Simulation summary

DFT (r2SCAN) gives Mg at the coincidence interface of Cu(111) with W(110) (substituting on the most open Cu site, one solute atom per 1.11 nm², matched at 10:8 surface cells, rotated by 5.3°, W strained by -0.3% and -2.3%) (remark: not checked against measurements; an idealized interface, with no sites tried inside the W) a solute segregation energy, referenced to a substitutional site in bulk Cu (negative values favour segregation) of 0.09 eV. DFT (r2SCAN) gives P at the Cu(111)/Al-terminated wurtzite AlN(0001) coincidence interface (solute substitution for Cu at a distance of 1.3 Å from the interface plane, one solute per 0.72 nm², 13:9 surface-cell coincidence, 13.9° rotation, strain on AlN -2.2% and -2.2%) (remark: not checked against measurements; an idealized interface, with no sites tried inside the AlN) a solute segregation energy, referenced to a substitutional site in bulk Cu (negative values favour segregation) of -0.89 eV. DFT (r2SCAN) predicts that Ag at the Cu(111)/α-Al₂O₃(0001) coincidence interface with O-terminated α-Al₂O₃ (1 solute per 0.72 nm², 13:4 surface unit cell match, twist angle 13.9°, Al₂O₃ strain -4.2% and -4.2%) (remark: not checked against measurements; an idealized interface, with no sites tried inside the Al2O3; the host has moments that may be an artifact) has a solute binding energy at the most stable site relative to a substitutional site in bulk Cu, negative if bound of -0.14 eV. DFT (r2SCAN) predicts that Zr at the Σ9 (111)/(1̄1̄5) asymmetric [11̄0] tilt boundary of an fcc Cu bicrystal (Cu substitutional site, 1.0 Å off the boundary plane, 1 solute/1.00 nm²) (remark: this method missed its lab check) has a solute segregation energy, referenced to a substitutional site in bulk Cu (negative values favour segregation) of -0.64 eV. DFT (r2SCAN) predicts that Na at the coincidence interface of Cu(111) with N-terminated TiN(111) (substituting on the most compressed Cu site, one solute atom per 0.66 nm², matched at 4:3 surface cells, rotated by 30°, TiN strained by -2.4% and -2.4%) (remark: not checked against measurements; an idealized interface, with no sites tried inside the TiN; the two sides sheared, so it depends on the coverage) has a solute segregation energy, referenced to a substitutional site in bulk Cu (negative values favour segregation) of -0.21 eV. rev-vdW-DF2 predicts that Cl at the coincidence interface of Cu(111) with two sheets of 2H-MoS2 (one solute atom per 1.04 nm², matched at 19:12 surface cells, rotated by 6.6°, MoS2 strained by -0.2% and -0.2%) (remark: not checked against measurements; an idealized interface, with no sites tried inside the MoS2) has a solute binding energy at the most stable site relative to a substitutional site in bulk Cu, negative if bound of -1.29 eV. DFT (PBEsol) gives zirconium at the coincidence-site-lattice interface between copper (111) and tantalum-terminated rock-salt TaN(111) (1 solute per 0.72 nm², 13:9 surface unit cell match, twist angle 13.9°, TaN strain -2.3% and -2.3%) (remark: not checked against measurements; an idealized interface, with no sites tried inside the TaN; the partner has distorted) a solute binding energy at the most stable site relative to a substitutional site in bulk Cu, negative if bound of -0.37 eV. RPBE predicts that Ar solute at the CSL-matched Cu(111)‖Ru(0001) interface (1 solute per 0.72 nm², 13:12 surface unit cell match, twist angle 16.1°, Ru strain -2.7% and -2.7%) (remark: not checked against measurements; an idealized interface, with no sites tried inside the Ru) has a solute binding energy at the most stable site relative to a substitutional site in bulk Cu, negative if bound of -0.48 eV.